Computed values

Within ωB97M-V//ωB97X-D3(BJ), the gas-phase silylation Al(CH3CH(CH3)O)(CH3)2 + SiH4 → Al(CH3CH(CH3)O)(SiH3)(CH3) + CH4 (remark: not checked against measurements) is found to have an enthalpy of activation at 298 K (singlet pathway, from separated reactants) of 155.3 kJ/mol.